h-boron nitride (P6₃/mmc, hexagonal), silicon–vacancy defect pair (SiB–VN), at the measured lattice, charge -1, spin 1/2, about C2 symmetry
functional: PBEsol on HSE06 geometries
net spin on all the B atoms: 0.49 electrons
net spin on all the N atoms: 0.19 electrons
net spin on all the Si atoms: 0.32 electrons